With r2SCAN, we obtain for monoclinic Sc₄Zn₂In₅ (space group P2/m) a product of resistivity and electron mean free path along the least favourable axis of 23.2 ×10⁻¹⁶ Ω m² and a transport spin polarization Pt of -10 %.

With r2SCAN, we obtain for cubic Hf₂MnRu (space group Fm3̄m) an imaginary dielectric function ε2 (interband only) at 3 eV of 21 and an imaginary dielectric function ε2 (interband only) at 5 eV of 11.